Calculated properties

Calculations on Mg₂ZnSb₂ in Ibam with r2SCAN meta-GGA yield a minimum Zn–Sb interatomic distance of 2.73 Å and a minimum Mg–Sb interatomic distance of 2.89 Å.
With r2SCAN+rVV10, we obtain for CaNd₂Po₄ in P2/m a minimum Ca–Po interatomic distance of 3.18 Å and a minimum Nd–Po interatomic distance of 3.18 Å.
Calculations on NaTlCaCl₆ in P3̄1c with r2SCAN+rVV10 yield a minimum Tl–Cl interatomic distance of 2.61 Å, a minimum Ca–Cl interatomic distance of 2.72 Å and a minimum Na–Cl interatomic distance of 2.81 Å.
With r2SCAN meta-GGA, we obtain for YRhPdAu in Pmmm a minimum Pd–Au interatomic distance of 2.86 Å and a minimum Y–Rh interatomic distance of 2.86 Å.